O-site N in amorphous In-Ga mixed oxide ([In]:[Ga] = 1:2), at an O site originally bonded to Ga at 1.90 Å, Ga at 1.90 Å, Ga at 1.97 Å, In at 2.54 Å | HISS (remark: a learned potential made the glass; not checked against measurements, and a related check on crystals missed; one site in one model) | (+/-) CTL below the CBM 1.91 eV | (+/-) CTL above the VBM 2.09 eV
amorphous Al2O3 on amorphous Si3N4, N atom (bonded to 3 Si at 1.65 to 1.71 Å; 4.5 Å into the amorphous Si3N4 from the interface) in a stack | HSE06 ΔSCF (remark: atoms' shifts narrowly missed their lab check; one small model of the interface) | N 1s BE shift (reference: mean peak position inside the amorphous Si$_3$N$_4$ film) -0.75 eV
low-density amorphous InGaZnO$_4$ (5.24 g/cm³), In atom (bonded to 5 O at 2.05 to 2.38 Å), defect-free, quenched sample 8 | LAK on r2SCAN geometries (remark: such values missed their lab check, which had only other elements; a learned potential made the glass) | C_Q(¹¹⁵In) 142 MHz
gallium monoarsenide (GaAs), B dopant on an As site (B$_{As}$) | DD-RSH-CAM (remark: a further charge may be stable) | highest stable charge state 0.00 e | lower end of the stable charge-state range -2 e